{"formula": "ordered W₀.₅Mo₀.₅O₃", "sg": "R3m", "case": "+2% uniaxial strain along [0001]", "xc": "r²SCAN", "lowest ω_opt(Γ) (< 0 if imaginary) [cm⁻¹]": -51.82}
{"formula": "Cs₂HfCl₄Br₂", "sg": "C2/m", "xc": "LDA", "lowest ω_opt(Γ) (< 0 if imaginary) [cm⁻¹]": 44.61}
{"formula": "Ba₂TlAlO₅", "sg": "Imma", "xc": "r²SCAN", "lowest ω_opt(Γ) (< 0 if imaginary) [cm⁻¹]": -257.0}
{"formula": "AlSBr", "sg": "Pmn2₁", "case": "on the lattice of GaSBr", "xc": "r²SCAN+D3(BJ)", "lowest ω_opt(Γ) (< 0 if imaginary) [cm⁻¹]": 49.28}
{"formula": "Pd₂Cl₅F₃", "sg": "Cm", "case": "-3.6% biaxial strain in the (001) plane, other dimensions held", "xc": "r²SCAN", "lowest ω_opt(Γ) (< 0 if imaginary) [cm⁻¹]": 57.00}
{"formula": "InSiS₃", "sg": "P3̄1m", "case": "+1% biaxial strain in the (0001) plane", "xc": "LDA", "lowest ω_opt(Γ) (< 0 if imaginary) [cm⁻¹]": 51.12}
{"formula": "Cs₃RbLi₂P₂", "sg": "Pm", "case": "-1.5% uniaxial strain along [100]", "xc": "r²SCAN", "lowest ω_opt(Γ) (< 0 if imaginary) [cm⁻¹]": 37.18, "one-third of the trace of the high-frequency dielectric tensor": 5.451, "directionally averaged long-wavelength refractive index": 2.335}
{"formula": "rock-salt gallium nitride", "case": "+1.5% biaxial strain in the (110) plane", "xc": "r²SCAN", "lowest ω_opt(Γ) (< 0 if imaginary) [cm⁻¹]": 168.6}
{"formula": "Rb2SrCd2S4", "sg": "C2/m", "case": "-2% biaxial strain in the (001) plane", "xc": "GGA-PBEsol", "lowest ω_opt(Γ) (< 0 if imaginary) [cm⁻¹]": 49.08, "one-third of the trace of the high-frequency dielectric tensor": 4.638, "directionally averaged long-wavelength refractive index": 2.154}
{"formula": "Pt3Cd", "sg": "Pm-3m", "case": "on the lattice of Pt3In", "xc": "HSE", "lowest ω_opt(Γ) (< 0 if imaginary) [cm⁻¹]": 112.9}
{"formula": "VMoF₆", "sg": "R3̄", "case": "+0.75% uniaxial strain along [11-20]", "xc": "GGA-PBEsol", "lowest ω_opt(Γ) (< 0 if imaginary) [cm⁻¹]": 103.9}
{"formula": "B2 CoFe", "sg": "Pm3̄m", "case": "-2.4% biaxial strain in the (110) plane", "xc": "r²SCAN", "lowest ω_opt(Γ) (< 0 if imaginary) [cm⁻¹]": 276.9}
{"formula": "NbRh", "sg": "P4/mmm", "case": "+0.8% biaxial strain in the (100) plane", "xc": "HSE", "lowest ω_opt(Γ) (< 0 if imaginary) [cm⁻¹]": 152.7}
{"formula": "PdV₂O₆", "sg": "C2/m", "xc": "GGA-PBEsol", "lowest ω_opt(Γ) (< 0 if imaginary) [cm⁻¹]": 131.2, "one-third of the trace of the high-frequency dielectric tensor": 6.234, "directionally averaged long-wavelength refractive index": 2.497}
{"formula": "Hf₂SiN", "sg": "P6₃/mmc", "xc": "r²SCAN", "lowest ω_opt(Γ) (< 0 if imaginary) [cm⁻¹]": 69.08}
{"formula": "ordered AlP₀.₆Sb₀.₄", "sg": "R3m", "case": "on the lattice of Ga5P3Sb2", "xc": "PET-MAD-S 1.6 (machine-learned potential)", "lowest ω_opt(Γ) (< 0 if imaginary) [cm⁻¹]": 42.29}